r2SCAN+U+rVV10 gives SnMnZn2O6 (space group P222_1) an enthalpy of formation of -1.80 eV/atom. r2SCAN+rVV10 predicts that ScC3N5 (space group P-6) has an enthalpy of formation of -0.32 eV/atom. r²SCAN predicts that LaRhB (space group Cmmm) has an enthalpy of formation of -0.71 eV/atom. r²SCAN predicts that potassium fluoride (space group Cmcm) (without spin polarization) has an enthalpy of formation of -2.89 eV/atom. As measured, KF (Fm-3m) has a formation enthalpy of -567.3 kJ/mol (298 K). r²SCAN predicts that Th2COTe (space group I-4m2) has an enthalpy of formation of -2.04 eV/atom. r2SCAN+rVV10 predicts that ZrYLiON2 (space group Imm2) has an enthalpy of formation of -2.20 eV/atom. HSE06 gives TiGeMoO6 (space group Pc) an enthalpy of formation of -2.24 eV/atom. r²SCAN gives Ag2Mg2SiO5 (space group P21/m) an enthalpy of formation of -2.11 eV/atom. r²SCAN gives Pd6NiSr2 (space group R-3m) an enthalpy of formation of -0.38 eV/atom. r2SCAN+rVV10 gives AlCd4PTe4 (space group P2_1) an enthalpy of formation of -0.47 eV/atom. r²SCAN gives Co3Ni4 (space group I4/mmm) an enthalpy of formation of 0.00 eV/atom. r2SCAN+U predicts that Lu2CuFeO5 (space group Pmn21) has an enthalpy of formation of -2.75 eV/atom. r²SCAN gives RuFe3Sc2 (space group P6_3/mmc) an enthalpy of formation of -0.26 eV/atom. r²SCAN gives MoGa2B (space group P4/nmm) an enthalpy of formation of 0.04 eV/atom. HSE06 predicts that MoLaO3 (space group Pnma) has an enthalpy of formation of -2.67 eV/atom. r2SCAN+rVV10 predicts that Ag2CuPO4 (space group P21/c) has an enthalpy of formation of -1.31 eV/atom.